Calculated properties

According to GGA-PBEsol, HgMgSeTe (R3m) has a bulk modulus B_0 of 43 GPa. According to rev-vdW-DF2, Ca2PbBr6 (P-31m, No. 162) has a bulk modulus B_0 of 15 GPa. At the PET-MAD-S 1.6 (machine-learned potential) level, MgV2S4 (Imm2) (at 4 GPa) shows a bulk modulus B_0 of 108 GPa. According to PET-OMAD-S (machine-learned potential), Ag3TlTiS4 (P-43m, No. 215) has a bulk modulus B_0 of 42 GPa. At the PET-OMAD-S (machine-learned potential) level, ordered ZnS0.5Se0.25Te0.25 (Pm, No. 6) shows a bulk modulus B_0 of 63 GPa. According to r²SCAN, AgIn2BiSe2 (I-4m2) has a bulk modulus B_0 of 44 GPa. At the SevenNet-0 (machine-learned potential) level, Ti3Pt2Ni (P2_1/m, No. 11) shows a bulk modulus B_0 of 158 GPa. According to r²SCAN, Y3TiSn2N2 (P3m1, No. 156) has a bulk modulus B_0 of 108 GPa. At the HSE level, Pd4Ag2ZnGa (P4/mmm, No. 123) (in the unit cell of Pd4Ag2ZnHg) shows a bulk modulus B_0 of 94 GPa. At the GGA-PBEsol level, CrFeCo4Al2 (R-3m, No. 166) shows a bulk modulus B_0 of 217 GPa. At the MACE-MPA-0 (machine-learned potential) level, MoSnPtTe6 (Cm, No. 8) shows a bulk modulus B_0 of 32 GPa. At the PET-OMAD-S (machine-learned potential) level, Cu2CdGeSe2Te2 (Fmm2, No. 42) shows a bulk modulus B_0 of 56 GPa. According to r²SCAN+D3(BJ), disilicon hexabromide (R-3, No. 148) has a bulk modulus B_0 of 8 GPa. At the SG4 level, La2AgGa (Fm-3m, No. 225) (in the unit cell of La2AgSi) shows a bulk modulus B_0 of 64 GPa. At the PET-OMat-S (machine-learned potential) level, Ba3SrRh2O9 (P-3m1, No. 164) shows a bulk modulus B_0 of 83 GPa. At the r²SCAN level, BaAu2 (Imma, No. 74) (in the unit cell of BaHg2) shows a bulk modulus B_0 of 25 GPa.